According to HSE06+D3(BJ), triclinic VMoS₃Se (P1) has a theoretical band gap of 0.00 eV.
At the vdW-DF2 level, tetragonal Ti₃NbCN₃ (P4mm) shows a theoretical band gap of 0.00 eV.
According to HSE06, triclinic Zn₄SnGe₃N₈ (P1) has a theoretical band gap of 2.68 eV.
According to HSE06, tetragonal IrCu₈ (I4/mmm) has a theoretical band gap of 0.00 eV.
At the HSE06+D3(BJ) level, ZrTi2SnS8 (P2/m) (-0.75% biaxial strain in the (001) plane) shows a theoretical band gap of 0.72 eV.
At the DSH level, rhombohedral Ra₄AsP₃H₄ (R3m) shows a theoretical band gap of 2.10 eV.
According to HSE06, tetragonal PdFeOTe (P4/nmm) (3 GPa) has a theoretical band gap of 0.00 eV.
At the HSE06 level, monoclinic Cd₃ZnSe₃Te (Cm) (4.5 GPa) shows a theoretical band gap of 1.52 eV.
According to rSCAN, trigonal AlSiP (P3m1) has a theoretical band gap of 1.29 eV.
At the r2SCAN level, trigonal Pd₉In₂Sn (P3̄m1) shows a theoretical band gap of 0.00 eV.
At the TPSS level, orthorhombic InGa₃Sb₃As (Pmm2) (-0.75% uniaxial deformation along [100]) shows a theoretical band gap of 0.00 eV.
At the r2SCANh level, monoclinic Sn₂Pt₂S₇Te (Cm) shows a theoretical band gap of 1.12 eV.